First-principles data

When wz-AlN containing compensating V$_{cation}$ (2.08% of cation sites) and V_N (2.08% of N sites) (homogeneous ferroelectric switching via the layered hexagonal (h-BN-like) state, Al$_{47}$N$_{47}$ supercell, zero external stress) is calculated with LDA (remark: not checked against measurements), the polarization switching barrier is 144.1 meV per formula unit and the energy offset of the reversed-polarization state from the starting state, without dopant migration is -0.1 meV per formula unit.
When a Si vacancy near the interface of SiO2 on 4H-SiC(11-20) (5.3 Å into the 4H-SiC from interface 2, at a site bonded to 4 C, Fermi level at the VBM of 4H-SiC, against Si) is calculated with HSE06 (remark: one site in one model; the defect moves or rebonds away from this site; not checked against measurements), the E$_{form}$(q = +2) is 4.14 eV, the E$_{form}$(q = +1) is 5.40 eV and the E$_{form}$(q = 0) is 7.33 eV.
When a freestanding ZrO$_2$ membrane with (110) faces and 8 cation layers, derived from the monoclinic P21/c polymorph (NH$_3$ adsorbed on both faces, 3 per 39 Å² on each) is calculated with r²SCAN+rVV10 (remark: not checked against measurements), the ⟨M–NH$_2$⟩ bond length for surface NH$_2$ shared by 2 metal centers is 2.29 Å, the ⟨q$_{Bader}$⟩ of μ_2-NH$_2$ at the surface is -0.62 e, the mean Bader charge of surface NH$_3$ species with no bonded cation neighbors is 0.01 e, the mean NH$_3$–cation bond distance for surface NH$_3$ with 1 cation neighbour is 2.36 Å, the mean Bader charge of surface μ_1-NH$_3$ is 0.05 e and the average bond length d$_{avg}$ of surface O coordinated to 3 metal atoms is 2.12 Å.
We ran r²SCAN on HSE06 geometries on interstitial O next to interstitial O in beta-Ga2O3 [C2/m] (charge +1, spin 1/2, about C1 symmetry) (remark: this charge is never the stable one) and found that its total spin population on the Ga atoms is -0.01 electrons and its total spin population on the O atoms is 1.01 electrons.
We ran LDA on r²SCAN geometries on slip by 1/6[11$\bar{2}$] on the (111) plane in ZnTe [F$\bar{4}$3m, #216] (glide set, 3% normal extension of the slip plane, enthalpy-type fault energy at the fixed normal stress this strain produces) (remark: not checked against measurements) and found that its unstable stacking-fault energy, relaxed only along the normal is 637 mJ/m² and its GSFE at full slip (normal relaxation only) is 21.5 mJ/m².
When an O atom (bonded to 3 In and 1 Zn; 3.61 Å from the defect) at an O vacancy holding two H (charge 0; as two H on metals; the missing O was bonded to 3 In; nearest metals In at 2.0 Å, In at 2.1 Å, In at 2.3 Å, In at 2.8 Å and In at 3.3 Å) in In-Zn-O in the amorphous phase (In:Zn at. ratio 5:1) is calculated with r²SCAN (remark: such values missed their lab check; a learned potential made the glass), the nuclear quadrupole coupling constant C_Q of ¹⁷O is -0.95 MHz and the asymmetry parameter of the nuclear quadrupole interaction is 0.46.
We ran r²SCAN-D4//PBE0-D3(BJ) on the gas-phase reaction MoO2Cl2 → MoO2Cl + Cl and found that its bond dissociation enthalpy at 298 K is 428.6 kJ mol⁻¹.
When the reaction O-H* + Ru(tmm)(CO)3 → O-Ru(CO)3(tmm·H)* (Ru(tmm)(CO)3 = tricarbonyl(trimethylenemethane)ruthenium) at a full inhibitor layer of acetic acid (bound by AcOH + OH* → C2H3O2* + H2O; 0.7 per nm²) on SiOCH model surface of methylated a-SiO$_2$ (2.8 Si-CH$_3$/nm², 1.4 OH/nm²) (surface cell area 1.45 nm², p = 10 Pa) is calculated with transition-state theory on r²SCAN+rVV10 (remark: not checked against measurements; one patch of a glass that a learned potential made; the product can fall back, so it assumes a further step that takes 1 s; the slab may have a lower form; with estimated vibrations), the base-10 logarithm of the per-site net rate in s⁻¹ at 150 °C, assuming no competing reactions is -28.0, the base-10 logarithm of the per-site net rate in s⁻¹ at 250 °C, assuming no competing reactions is -25.3 and the base-10 logarithm of the per-site net rate in s⁻¹ at 350 °C, assuming no competing reactions is -23.5.
We ran PBEsol ΔSCF on r²SCAN+rVV10 geometries on an F atom (bonded to C) of intact adsorbed CF on bare Ir(111) slab (surface concentration Γ = 0.98 nm⁻²) (remark: its lab check passed, but had no case like this) and found that its Fermi-referenced F 1s XPS binding energy calibrated to a single measured peak is 685.76 eV.
When an aluminum–arsenic divacancy in zinc-blende AlAs [F$\bar{4}$3m, #216] (lowest-energy configuration for each charge state) is calculated with r²SCAN (remark: not checked against measurements), the defect relaxation volume for q = 0 is 0.2 Å3, the biaxial strain coefficient of the formation energy, (001) plane, tensile strain positive, charge state q = 0 is -1 meV/%, the rate of change of the formation energy with uniaxial-stress tensile strain along [110], q = 0, lowest value over orientations is -17 meV/% and the maximum ∂E$_{form}$/∂ε over orientations, uniaxial tension along [110] with lateral relaxation, charge state 0 is 16 meV/%.
We ran r²SCAN on oxygen vacancy in amorphous indium–zinc oxide (In:Zn atomic ratio 2:1) (E$_F$ at the CBM, referenced to ½O$_2$) (remark: a learned potential made the glass; not checked against measurements) and found that its std. dev. over samples of E$_f$ at the most stable site, charge +2 is 0.20 eV and its std. dev. over samples of E$_f$ at the most stable site, charge 0 is 0.21 eV.
When an extra O atom at an interstitial site in a stack of monoclinic HfO$_2$(001) between TaN(001) electrodes (at interface 2, 2.0 Å away from the last atomic plane of the electrode, 7.5×10¹³ cm⁻²) is calculated with PBEsol (remark: one site in one model), the Bader electrons gained by the electrode from the defect is -0.57 and the Bader effective charge of the O atom (negative = electrons gained) is -1.28 e.